Simulation summary

- GaCuSr2 in R3m, no. 160, point defect Zr_Sr (site 1 of 2), 1 in 14: optPBE-vdW (remark: doubtful: it includes the strain energy of another functional's geometry) substitutional energy 1.30 eV
- SnAl5CaBa4 in P-6m2, no. 187, point defect Pb_Sn, 1 in 4: r2SCAN substitutional energy 0.06 eV
- hexagonal Sb2Te in P-3m1, no. 164, point defect Mn_Sb (site 3 of 3), 1 in 24: rVV10 substitutional energy 1.64 eV
- Ni2SrGe in P63/mmc, no. 194, point defect Cu_Ni, 1 in 16: TM (remark: doubtful: it includes the strain energy of another functional's geometry) substitutional energy 0.21 eV
- Tl2ReCl6 in Fm-3m, Zn substituting for Tl, 1 in 8: r2SCAN (remark: not the ground state; doubtful: the cell's symmetry or starting geometry may have kept it from a lower structure) substitutional energy 2.69 eV
- thortveitite-type Y2Si2O7, point defect W_Si, 1 in 6: optB88-vdW (remark: doubtful: it includes the strain energy of another functional's geometry) substitutional energy 5.32 eV
- ordered In0.25Ga0.75As in Pm, no. 6, point defect Al_Ga (site 1 of 3), 1 in 12: r2SCAN substitutional energy -0.37 eV
- Sn3Mg in I4/mmm, no. 139, point defect Ga_Sn (site 2 of 2), 1 in 24: r2SCAN substitutional energy -0.12 eV
- L12 Pt3Ti in Pm-3m, no. 221, point defect Li_Pt, 1 in 24: optB86b-vdW (remark: doubtful: it includes the strain energy of another functional's geometry) substitutional energy 0.51 eV
- 2H-InAs, point defect Hg_In, 1 in 18: HSE06 (remark: doubtful: it includes the strain energy of another functional's geometry) substitutional energy 1.58 eV
- Rh5Y2P2 in P4/mmm, no. 123, point defect Te_P, 1 in 8: PBEsol (remark: doubtful: two programs disagree under PBEsol) substitutional energy 2.23 eV
- AlCu2Pt2 in R-3m, no. 166, point defect Pd_Pt, 1 in 14: MACE-MPA-0 (machine-learned potential) substitutional energy 0.09 eV
- Ba4As2ClI in P2/m, no. 10, point defect Se_Cl, 1 in 4: PET-OMat-S (machine-learned potential) substitutional energy 1.17 eV
- V4CaO10 in Pm, no. 6, point defect Cr_V (site 2 of 4), 1 in 8: HSE06 (remark: doubtful: it includes the strain energy of another functional's geometry) substitutional energy 2.91 eV
- Nb8CN3 in P-3m1, P substituting for N (site 2 of 2), 1 in 12: HSE06 substitutional energy 2.49 eV
- InCu3 in C2/m, no. 12, point defect Al_In, 1 in 8: PET-OMAD-S (machine-learned potential) substitutional energy -0.76 eV